HCl/anatase-TiO₂(101) (coverage 0.9 nm⁻², clean starting surface), 1.16 nm² supercell
functional: r2SCAN+rVV10
remark: from a provisional projection
arithmetic mean of the H-O ICOHP over added H atoms bonded to 1 O: -9.19 eV
average covalent bond order ICOBI between H and O for newly added H bonded to 1 O: 0.75

initially adsorbate-free monoclinic HfO₂(1̄11) after uptake of 10.7 HBr per nm², 1.31 nm² supercell
functional: r2SCAN+rVV10
remark: a rebuilt layer, which a real surface needn't reach; from a provisional projection
arithmetic mean of the H-O ICOHP over added H atoms bonded to 1 O: -8.27 eV
average covalent bond order ICOBI between H and O for newly added H bonded to 1 O: 0.66

previously adsorbate-free (100) face of MgO loaded with 17.0 HF per square nanometer, 1.41 nm² supercell
functional: r2SCAN+rVV10
remark: a rebuilt layer, which a real surface needn't reach; from a provisional projection
arithmetic mean of the H-O ICOHP over added H atoms bonded to 1 O: -9.41 eV
average covalent bond order ICOBI between H and O for newly added H bonded to 1 O: 0.76

originally adsorbate-free (111) facet of bixbyite In₂O₃ after an uptake of 6.8 HCl per nm², 1.78 nm² supercell
functional: r2SCAN+rVV10
remark: a rebuilt layer, which a real surface needn't reach; from a provisional projection
arithmetic mean of the H-O ICOHP over added H atoms bonded to 1 O: -9.17 eV
average covalent bond order ICOBI between H and O for newly added H bonded to 1 O: 0.75

w-ZnO(101̄0) (wurtzite) following HF adsorption on the clean surface to θ = 8.9 nm⁻², 1.34 nm² supercell
functional: r2SCAN+rVV10
remark: a rebuilt layer, which a real surface needn't reach; from a provisional projection
arithmetic mean of the H-O ICOHP over added H atoms bonded to 1 O: -9.16 eV
average covalent bond order ICOBI between H and O for newly added H bonded to 1 O: 0.73

structurally rearranged fluorine-bearing amorphous Al₂O₃ that has adsorbed 0.9 HF molecules per square nanometer, 1.11 nm² supercell
functional: r2SCAN+rVV10
remark: a rebuilt layer, which a real surface needn't reach; from a provisional projection; one patch of a glass that a learned potential made
arithmetic mean of the H-O ICOHP over added H atoms bonded to 1 O: -9.12 eV
average covalent bond order ICOBI between H and O for newly added H bonded to 1 O: 0.73

surface formed by adsorbing 6.2 HF per nm² on fluorinated rutile SnO₂(110) with terminal and bridging F coverages of 4.7 and 4.7 nm⁻², respectively, 1.29 nm² supercell
functional: r2SCAN+rVV10
remark: a rebuilt layer, which a real surface needn't reach; from a provisional projection; sensitive to the slab's thickness
arithmetic mean of the H-O ICOHP over added H atoms bonded to 1 O: -8.77 eV
average covalent bond order ICOBI between H and O for newly added H bonded to 1 O: 0.69

HF/SiO₂(0001) (α-quartz, 4.9 molecules nm⁻² adsorbed on the clean siloxane-bridged surface), 1.44 nm² supercell
functional: r2SCAN+rVV10
remark: a rebuilt layer, which a real surface needn't reach; from a provisional projection
arithmetic mean of the H-O ICOHP over added H atoms bonded to 1 O: -9.28 eV
average covalent bond order ICOBI between H and O for newly added H bonded to 1 O: 0.75

initially adsorbate-free monoclinic ZrO₂(1̄11) after uptake of 5.3 HF per nm², 1.33 nm² supercell
functional: r2SCAN+rVV10
remark: a rebuilt layer, which a real surface needn't reach; from a provisional projection
arithmetic mean of the H-O ICOHP over added H atoms bonded to 1 O: -9.10 eV
average covalent bond order ICOBI between H and O for newly added H bonded to 1 O: 0.74

originally adsorbate-free (111) facet of bixbyite Y₂O₃ after an uptake of 6.2 HCl per nm², 1.94 nm² supercell
functional: r2SCAN+rVV10
remark: a rebuilt layer, which a real surface needn't reach; from a provisional projection
arithmetic mean of the H-O ICOHP over added H atoms bonded to 1 O: -9.13 eV
average covalent bond order ICOBI between H and O for newly added H bonded to 1 O: 0.76